DFT results

compound, space group, system, theory, result, experiment
orthorhombic perovskite ZrCaO3, -, -, rigid-ion Morse (force field), B0 176 GPa, "bulk modulus = 154 GPa (GdFeO3-type perovskite, isothermal, from high-pressure compression)"
InAlB8P6Sb4, Pm, +2% axial strain along [010] at fixed cross-section, M06-SX, calculated energy gap 0.88 eV, -